A neutral I vacancy in YHBrI (R3m) (28-atom cell) was studied in r²SCAN+D3(BJ), where its average displacement of first-nearest-neighbor atoms away from the defect site equals -0.027 Å and its maximum change in position of a host atom equals 0.099 Å. Within r²SCAN, a Mn substitutional on Nb (8-fold site) in hexagonal Nb₅Si₃ (1 in 20) is found to have a N(E) within ~0.4 eV of E_F of 0.676 states/eV per atom, a spin polarization near E_F of 2.34 %, a net magnetic moment of the simulation cell (spin only) of 2.156 μ_B and a maximum spin magnetic moment on a single atom of 3.027 μ_B. Within LDA, a Sb substitutional on Se (site 2 of 4) in ordered GeS₀.₃₇₅Se₀.₅Te₀.₁₂₅ (Cm, No. 8) (1 in 12) (remark: doubtful: it includes the strain energy of another functional's geometry) is found to have a substitution energy of 1.12 eV. An Ir substitutional on Ca in Ca1 O5 V2 (P2₁/m, No. 11) (1 in 4) was studied in BLYP, where its net magnetic moment of the simulation cell (spin only) equals 1 μ_B and its maximum spin magnetic moment on a single atom equals 0.946 μ_B. Within r²SCAN, Hf2 N5 Nb1 Zr2 (Imm2, No. 44) is found to have a bulk modulus B of 277 GPa. A neutral missing As atom in ordered AlAs₀.₂₅Sb₀.₇₅ (I4̄2m, No. 121) (32-atom cell) was studied in HSE06 (remark: doubtful: a missing or small moment may come from starting with too little spin, or none), where its calculated energy gap between occupied and unoccupied states equals 0.000 eV, its net magnetic moment of the simulation cell (spin only) equals 0.000 μ_B and its maximum spin magnetic moment on a single atom equals 0.000 μ_B. Al2 Bi3 Cs3 Ga1 H3 (R3, No. 146) was studied in r²SCAN, where its electron effective mass equals 0.05 mₑ. Neutral Hf on the In site in Hf6 In2 Pt1 (P6̄2m, No. 189) (27-atom cell) was studied in PBEsol, where its N(E) within ~0.4 eV of E_F equals 0.889 states/eV per atom. Within r²SCAN, a (010)-oriented Hf5 Zn1 surface (Cmmm, No. 65) (19.4 Å film) is found to have an E_surf of 2.10 J/m2. A neutral missing Si atom (site 3 of 4) in C1 Ge7 Si4 Sn4 (Pm, No. 6) (32-atom cell) was studied in PBEsol, where its N(E) within ~0.4 eV of E_F equals 0.220 states/eV per atom. Within HSE06, a (112̄0)-oriented ordered Cd₀.₅Hg₀.₅S₀.₂₅Se₀.₇₅ surface (P3m1, No. 156) (10.7 Å film) is found to have an E_vac − E_CBM of 4.37 eV. A neutral missing Mo atom (next to 6 Mo, 3 Ni and 3 Ru) in Mo3 Ni1 Ru2 (P6̄m2, No. 187) (54-atom cell, from the pure elements) was studied in HSE06 (remark: doubtful: it includes the strain energy of another functional's geometry), where its formation energy equals 2.40 eV.